Simulation summary

Task: estimate the transition-state theory on r2SCAN+rVV10 result for the reaction [C4H9S]* + Ru(cymene)(chd) → [C4H9S]Ru(cymene)* + chd (Ru(cymene)(chd) = (1,3-cyclohexadiene)(p-cymene)ruthenium) at a full inhibitor layer of butanethiol (bound by BuSH → C4H9S* + ½ H2; 5.6 per nm²), less one molecule per cell, on pristine TiN(100) (in-plane cell area 1.78 nm², pressure of the gas 10 Pa) (remark: not checked against measurements; from a constrained structure, not a true saddle; its electronic state is in doubt; the final products' energy is unknown; the reference layer relaxed to a lower form; with estimated vibrations).
Answer: base-10 logarithm of the per-site net rate in s⁻¹ at 150 °C, assuming no competing reactions -44.8, base-10 logarithm of the per-site net rate in s⁻¹ at 250 °C, assuming no competing reactions -36.7 and base-10 logarithm of the per-site net rate in s⁻¹ at 350 °C, assuming no competing reactions -31.2

Task: estimate the transition-state theory on HSE06-D3(BJ)//r2SCAN+rVV10 result for the reaction Mo(cht)(CO)3 → C10H7MoO3* + H* (by C-H scission, and then H2O leaves to the gas, taking the surface's OH with it; Mo(cht)(CO)3 = tricarbonyl(cycloheptatriene)molybdenum) on wurtzite CoO(0001) with 5.7 bridging OH per nm² (a model of native cobalt oxide) (in-plane cell area 1.40 nm², pressure of the gas 10 Pa) (remark: r2SCAN+rVV10 missed its lab check on sticking probabilities; a lower path may exist; an upper limit; includes a rearrangement of the surface; the adsorbed molecule has a nearly broken bond).
Answer: base-10 logarithm of the per-site net rate in s⁻¹ at 150 °C, assuming no competing reactions -5.2, base-10 logarithm of the per-site net rate in s⁻¹ at 250 °C, assuming no competing reactions -3.9, base-10 logarithm of the per-site net rate in s⁻¹ at 350 °C, assuming no competing reactions -3.5 and base-10 logarithm of the per-site net rate in s⁻¹ at 450 °C, assuming no competing reactions -3.1

Q: What does transition-state theory on rev-vdW-DF2//r2SCAN+rVV10 give for the reaction [C8H17S]* + HfCp(NMe2)3 → NMe2* + [C8H17S]Hf(C5H5)(NMe2)2 (HfCp(NMe2)3 = (cyclopentadienyl)tris(dimethylamido)hafnium) at a full inhibitor layer of 1-octanethiol (bound by OctSH + OH* → C8H17S* + H2O; 4.2 per nm²) on amorphous HfO2 with 6.7 OH per nm² (1.19 nm² cell, gas at 10 Pa) (remark: not checked against measurements; from a constrained structure, not a true saddle; one patch of a glass that a learned potential made; the final products' energy is unknown; with estimated vibrations)?
A: The base-10 logarithm of the per-site net rate in s⁻¹ at 150 °C, assuming no competing reactions is -54.9, the base-10 logarithm of the per-site net rate in s⁻¹ at 250 °C, assuming no competing reactions is -45.7 and the base-10 logarithm of the per-site net rate in s⁻¹ at 350 °C, assuming no competing reactions is -39.5.

Q: What does transition-state theory on optB88-vdW//r2SCAN+rVV10 give for the reaction Ru(EtCp)2 → Ru(EtCp)* + EtCp* (Ru(EtCp)2 = bis(ethylcyclopentadienyl)ruthenium) at a full inhibitor layer of butylphosphonic acid (bound by BuPO3H2 → PC4H10O3* + ½ H2; 5.4 per nm²), less one molecule per cell, on pristine Co(0001) (in-plane cell area 1.47 nm², pressure of the gas 10 Pa) (remark: not checked against measurements; a surface atom is drawn up, over an unknown barrier; from a constrained structure, not a true saddle; the final products' energy is unknown; with estimated vibrations)?
A: The base-10 logarithm of the per-site net rate in s⁻¹ at 150 °C, assuming no competing reactions is -53.4, the base-10 logarithm of the per-site net rate in s⁻¹ at 250 °C, assuming no competing reactions is -43.5 and the base-10 logarithm of the per-site net rate in s⁻¹ at 350 °C, assuming no competing reactions is -36.7.

Q: What does transition-state theory on optB88-vdW//r2SCAN+rVV10 give for the reaction O-[C5H10F3Si]* + Ru(EtCp)2 → O-Ru(EtCp)* + [C5H10F3Si]EtCp (Ru(EtCp)2 = bis(ethylcyclopentadienyl)ruthenium) at a full inhibitor layer of (dimethylamino)dimethyl(3,3,3-trifluoropropyl)silane (bound by SiMe2(C2H4CF3)(NMe2) + H* → SiC5H10F3* + C2H7N; 2.1 per nm²), less one molecule per cell, on amorphous SiO2 with 4.1 OH per nm² (1.45 nm² cell, gas at 10 Pa) (remark: not checked against measurements; a higher saddle may lie on the way; an unconfirmed saddle; one patch of a glass that a learned potential made; the separated products may be too high; the slab has a lower form; with estimated vibrations)?
A: The base-10 logarithm of the per-site net rate in s⁻¹ at 150 °C, assuming no competing reactions is -34.0, the base-10 logarithm of the per-site net rate in s⁻¹ at 250 °C, assuming no competing reactions is -26.4 and the base-10 logarithm of the per-site net rate in s⁻¹ at 350 °C, assuming no competing reactions is -22.7.

Q: What does transition-state theory on optB88-vdW//r2SCAN+rVV10 give for the reaction Hf(MeCp)2Me(OMe) → C14H19HfO* + H* (by C-H scission; Hf(MeCp)2Me(OMe) = methoxo(methyl)bis(methylcyclopentadienyl)hafnium) at a full inhibitor layer of aniline (bound by aniline → C6H6N* + ½ H2; 2.7 per nm²) on pristine W(110) (in-plane cell area 1.48 nm², pressure of the gas 10 Pa) (remark: not checked against measurements; assumes that the H is carried off; with estimated vibrations)?
A: The base-10 logarithm of the per-site net rate in s⁻¹ at 150 °C, assuming no competing reactions is -1.6, the base-10 logarithm of the per-site net rate in s⁻¹ at 250 °C, assuming no competing reactions is -2.2 and the base-10 logarithm of the per-site net rate in s⁻¹ at 350 °C, assuming no competing reactions is -2.5.

Task: estimate the transition-state theory on optB88-vdW//r2SCAN+rVV10 result for the reaction Ru(tmm)(CO)3 → C7H5O3Ru* + H* (by C-H scission; Ru(tmm)(CO)3 = tricarbonyl(trimethylenemethane)ruthenium) at a full inhibitor layer of butyl(dimethylamino)dimethylsilane (bound by SiMe2(nBu)(NMe2) → SiC8H20N* + ½ H2; 1.9 per nm²) on bare Ru(0001) (1.57 nm² cell, gas at 10 Pa) (remark: not checked against measurements; a higher saddle may lie on the way; from a constrained structure, not a true saddle; no path to this product was searched; the inhibitors move aside, over an unknown barrier; the rate leaves out the wait in a deeper state, so may be far too fast; the top may be a constrained point on the way into the layer; with estimated vibrations).
Answer: base-10 logarithm of the per-site net rate in s⁻¹ at 150 °C, assuming no competing reactions 1.3, base-10 logarithm of the per-site net rate in s⁻¹ at 250 °C, assuming no competing reactions 0.7 and base-10 logarithm of the per-site net rate in s⁻¹ at 350 °C, assuming no competing reactions 0.4

Task: estimate the transition-state theory on r2SCAN+rVV10 result for the reaction HfCl4 → HfCl3* + Cl* at a full inhibitor layer of 1,3-diisopropylimidazol-2-ylidene (bound by IiPr → IiPr*; 1.3 per nm²), less one molecule per cell, on bare Cu(111) (1.48 nm² cell, gas at 10 Pa) (remark: not checked against measurements; the product can fall back, so it assumes a further step that takes 1 s; with estimated vibrations).
Answer: base-10 logarithm of the per-site net rate in s⁻¹ at 150 °C, assuming no competing reactions -0.7, base-10 logarithm of the per-site net rate in s⁻¹ at 250 °C, assuming no competing reactions -0.4 and base-10 logarithm of the per-site net rate in s⁻¹ at 350 °C, assuming no competing reactions -0.8

Q: What does transition-state theory on HSE06-D3(BJ)//r2SCAN+rVV10 give for the reaction [C8H17O3P]H* + MoCl5 → [C8H17O3P]MoCl4* + HCl at a full inhibitor layer of octylphosphonic acid (bound by OctPO3H2 → OctPO3H2*; 4.5 per nm²), less one molecule per cell, on amorphous Al2O3 with 7.2 OH per nm² (1.11 nm² cell, gas at 10 Pa) (remark: not checked against measurements; a chelated product may be lower; from a constrained structure, not a true saddle; one patch of a glass that a learned potential made; the products lie above the transition state; the reference layer relaxed to a lower form; the separated products may be too high; the slab has a lower form; with estimated vibrations)?
A: The base-10 logarithm of the per-site net rate in s⁻¹ at 250 °C, assuming no competing reactions is 3.7, the base-10 logarithm of the per-site net rate in s⁻¹ at 400 °C, assuming no competing reactions is 2.5 and the base-10 logarithm of the per-site net rate in s⁻¹ at 550 °C, assuming no competing reactions is 1.7.

Task: estimate the transition-state theory on rev-vdW-DF2//r2SCAN+rVV10 result for the reaction C11H19O2* + H2O → Hthd + OH* at a full inhibitor layer of 2,2,6,6-tetramethyl-3,5-heptanedione (enol) (bound by Hthd + NH2* → C11H19O2* + NH3; 1.7 per nm²) on non-crystalline Si3N4 with 4.3 surface NH2 and 4.3 surface NH per square nanometer (in-plane cell area 1.16 nm², pressure of the gas 10 Pa) (remark: r2SCAN+rVV10 missed its lab check on layers' densities and losses; crowded by its periodic images; its edge-sharing tetrahedra may be unusually reactive; one patch of a glass that a learned potential made; the slab has a lower form).
Answer: base-10 logarithm of the per-site net rate in s⁻¹ at 150 °C, assuming no competing reactions -6.4, base-10 logarithm of the per-site net rate in s⁻¹ at 250 °C, assuming no competing reactions -5.3, base-10 logarithm of the per-site net rate in s⁻¹ at 350 °C, assuming no competing reactions -4.6 and base-10 logarithm of the per-site net rate in s⁻¹ at 450 °C, assuming no competing reactions -4.0

Q: What does transition-state theory on rev-vdW-DF2//r2SCAN+rVV10 give for the reaction [C5H13O2Si]* + Mo(CO)6 → [C5H13O2Si]Mo(CO)5* + CO at a full inhibitor layer of trimethoxy(propyl)silane (bound by Si(nPr)(OMe)3 → SiC5H13O2* + CH2O* + ½ H2; 2.0 per nm²) on pristine Mo(110) (in-plane cell area 1.54 nm², pressure of the gas 10 Pa) (remark: not checked against measurements; from a constrained structure, not a true saddle; the top may be a constrained point on the way into the layer; with estimated vibrations)?
A: The base-10 logarithm of the per-site net rate in s⁻¹ at 150 °C, assuming no competing reactions is -8.5, the base-10 logarithm of the per-site net rate in s⁻¹ at 250 °C, assuming no competing reactions is -7.7 and the base-10 logarithm of the per-site net rate in s⁻¹ at 350 °C, assuming no competing reactions is -6.9.

Q: What does transition-state theory on optB88-vdW//r2SCAN+rVV10 give for the reaction Ru(EtCp)2 → Ru(EtCp)* + EtCp* (Ru(EtCp)2 = bis(ethylcyclopentadienyl)ruthenium) at a full inhibitor layer of aniline (bound by aniline + OH* → C6H6N* + H2O; 4.9 per nm²) on OH-terminated wurtzite ZnO(0001) with a bridging hydroxyl density of 5.6 nm⁻² (in-plane cell area 1.44 nm², pressure of the gas 10 Pa) (remark: not checked against measurements; from a constrained structure, not a true saddle; the final products' energy is unknown; the polar slab has an unscreened field; with estimated vibrations)?
A: The base-10 logarithm of the per-site net rate in s⁻¹ at 150 °C, assuming no competing reactions is -104.6, the base-10 logarithm of the per-site net rate in s⁻¹ at 250 °C, assuming no competing reactions is -84.7 and the base-10 logarithm of the per-site net rate in s⁻¹ at 350 °C, assuming no competing reactions is -71.2.

Q: What does transition-state theory on HSE06-D3(BJ)//r2SCAN+rVV10 give for the reaction Mo(NMe2)3* + H2 → MoH(NMe2)2* + HNMe2 on Si(100)-(2×1), with one H on each dimer atom, carrying the product of Si-H* + Mo(NMe2)4 → Si-Mo(NMe2)3* + HNMe2 (1.18 nm² cell, gas at 10 Pa) (remark: not checked against measurements; a lower path may exist; the precursor's own reaction is doubtful)?
A: The base-10 logarithm of the per-site net rate in s⁻¹ at 150 °C, assuming no competing reactions is -8.4, the base-10 logarithm of the per-site net rate in s⁻¹ at 250 °C, assuming no competing reactions is -6.2, the base-10 logarithm of the per-site net rate in s⁻¹ at 350 °C, assuming no competing reactions is -4.8 and the base-10 logarithm of the per-site net rate in s⁻¹ at 450 °C, assuming no competing reactions is -3.7.

Task: estimate the transition-state theory on ωB97M-V//r2SCAN+rVV10 result for the reaction Ru(dmpd)* + H2 → RuH(dmpd)* + H* (with that H on an atom that held the fragment) on hydroxylated monoclinic ZrO2(-111), with 4.5 bridging OH per nm², carrying the product of O-H* + Ru(dmpd)2 → O-Ru(dmpd)* + Hdmpd (in-plane cell area 1.33 nm², pressure of the gas 10 Pa) (remark: not checked against measurements; includes a rearrangement of the surface; the precursor's own reaction is doubtful; the product can fall back, so it assumes a further step that takes 1 s).
Answer: base-10 logarithm of the per-site net rate in s⁻¹ at 150 °C, assuming no competing reactions -5.3, base-10 logarithm of the per-site net rate in s⁻¹ at 250 °C, assuming no competing reactions -6.3, base-10 logarithm of the per-site net rate in s⁻¹ at 350 °C, assuming no competing reactions -7.0 and base-10 logarithm of the per-site net rate in s⁻¹ at 450 °C, assuming no competing reactions -7.5